Computed values

MoO₃ (100) covered by Al (110)
functional: r2SCAN+rVV10 with HSE06 band edges
remark: this method failed a lab check: a barrier's change between two metals on one substrate
n-type barrier height: 0.16 eV
p-type barrier height: 3.05 eV

Ag (001)/LiYF₄ (101)
functional: r2SCAN+rVV10 with HSE06 band edges
n-type barrier height: 3.89 eV

TiSi on Si(001), with segregated Y
functional: r2SCAN with HSE06 band edges
remark: this method failed its lab check
n-type barrier height: 0.34 eV
p-type barrier height: 0.78 eV

NiAl (110)/CaF₂ (110)
functional: r2SCAN+rVV10 with HSE06 band edges
n-type barrier height: 3.54 eV

In on diamond(001)
functional: r2SCAN with HSE06 band edges
remark: this method failed its lab check
n-type barrier height: 4.47 eV
p-type barrier height: 0.83 eV
experimental value: In on C (diamond): Schottky barrier for holes 0.81 eV ((001) face, hydrogen-terminated surface, I-V)

TiP₂S₆ (100) covered by Pd₂B (101)
functional: r2SCAN+rVV10 with HSE06 band edges
remark: this method failed a lab check: a barrier's change between two metals on one substrate
n-type barrier height: 0.71 eV
p-type barrier height: 1.61 eV

Li₃TaO₄ (001) covered by TiSi₂ (010) [Fddd]
functional: r2SCAN+rVV10 with HSE06 band edges
remark: this method failed a lab check: a barrier's change between two metals on one substrate
n-type barrier height: 1.79 eV
p-type barrier height: 4.37 eV

V/BeTe (110) stack
functional: r2SCAN with HSE06 band edges
remark: this method failed a lab check: a barrier's change between two contacts on one III–V crystal; this method failed a lab check: a barrier's change between two nitrides or other such compounds on Si or Ge
n-type barrier height: 1.23 eV
p-type barrier height: 1.18 eV